Computed values

RPBE gives a pair made of a vacant titanium site and palladium on the titanium site in C54 titanium disilicide (in the lowest form on its migration path) (remark: a rival form or path lies close; not checked against measurements) a relaxation volume of -4.6 Å³.